Calculated properties

- Gd2Zr2O7 (Fd-3m): r2SCAN crystal density 6.85 g cm⁻³, energy relative to competing phases 19 meV/atom, cohesive energy (E_coh) 7.32 eV per atom
- Zn5Te4Se (#44), (100) surface plane: r2SCAN+rVV10 E_surf 0.5 J m-2
- La4O (Pm-3m): r2SCAN bulk modulus K 47 GPa
- gallium(III) arsenide (GaAs) (#139): r2SCAN elastic shear modulus 21 GPa, tensile modulus 56 GPa; vs measured: GaAs (F-43m): shear modulus 46.6 GPa, Young's modulus 118 GPa
- K4Ta3NbO12 (#166): HSE06 theoretical energy band gap 3.3 eV
- Ca2ScO3 (#71): r2SCAN width of the transparency window above the lowest plasmon 3.12 eV, hyperbolic bandwidth 0.00 eV, chroma C* 75, L* 67, a* 16, CIE 1976 colour parameter b* 73
- Ba2La3NdCu2O10 (#38): r2SCAN+rVV10 (remark: without scattering by spins) aa component of the lattice thermal conductivity tensor at 300 K (BTE with r2SCAN force constants) 3.76 W/m-K, phonon thermal conductivity along b at 300 K from r²SCAN Boltzmann transport calculations 3.27 W/m-K, κL,c(300 K) from DFT (r2SCAN) + phonon BTE 3.42 W/m-K, direction-averaged phonon thermal conductivity of the isotopically pure crystal at 300 K from the Boltzmann transport equation with r2SCAN 3.49 W/m-K, max. principal κL (300 K, BTE, r2SCAN) 3.76 W/m-K
- Ruddlesden-Popper dibarium stannate (#139): r2SCAN+rVV10 maximum acousto-optical figure of merit n⁶p²/(ρv³) for longitudinal sound waves 0.78 10⁻¹⁵ s³/kg, largest Brillouin scattering figure of merit n⁷p²/ρv 8.6 10⁻⁹ m² s/kg, pressure coefficient of the mean refractive index 0.11 10⁻³ per GPa, stress-optical constant C_max 3.20 per TPa
- YSi2 (Cmmm): r2SCAN bulk modulus K 87 GPa
- chalcopyrite silver gallium ditelluride: r2SCAN aa component of the lattice thermal conductivity tensor at 300 K (BTE with r2SCAN force constants) 1.69 W/m-K, phonon thermal conductivity along b at 300 K from r²SCAN Boltzmann transport calculations 1.69 W/m-K, κL,c(300 K) from DFT (r2SCAN) + phonon BTE 1.73 W/m-K, phonon MFP at 50% of cumulative κL at 300 K from the Boltzmann transport equation with r2SCAN 70.9 nm, direction-averaged phonon thermal conductivity of the isotopically pure crystal at 300 K from the Boltzmann transport equation with r2SCAN 1.71 W/m-K, fractional four-phonon contribution to the inverse lifetime of heat-carrying phonons at 300 K from Boltzmann transport theory at the r2SCAN level 24.5 %; vs measured: thermal conductivity 1 W/(m K) (chalcopyrite, 300 K)
- TmTaB4 (#191): r2SCAN, from the optical spectrum conduction-electron plasma energy 4.71 eV
- Gd2Ni2Cl (#187): r2SCAN+rVV10 (remark: the magnetic order is undecided) site magnetic moment (max.) 7.16 μ_B, μ_0M_s 1.65 T, spin polarization ratio at the Fermi energy (absolute value) 10 %, lowest energy among non-FM spin configurations, referenced to FM 2 meV per magnetic atom